Computed values

PBE+D3(BJ) gives the neutral S vacancy (V_{S}) in hexagonal niobium(IV) sulfide (space group P6₃/mmc, #194) (24-atom cell, S-rich growth conditions) a formation energy E_f of 2.73 eV.
vdW-DF2 gives the (100) surface of TiNiSi2 (space group Pmn21) (7.6 Å film) (remark: doubtful: it includes the strain energy of another functional's geometry) a surface energy of 0.95 J/m^2.
PBE predicts that the (10-10) surface of wurtzite ZnSe (space group P63mc) (3.5 Å film) has an ionization potential of 5.76 eV. When ZnSe (F-43m) is measured, the ionisation energy is 6.7 eV (approximate value).
MACE-MPA-0 (machine-learned potential) gives substitutional Cd on the Sn site (Cd_{Sn}) (site 2 of 2) in orthorhombic Ag₃Zn₃Sn₂ (space group Pmm2, #25) (sublattice concentration 1/8) (remark: doubtful: it relaxed to a cell whose proportions differ from the given one's by over 8%) a substitution energy of -0.27 eV.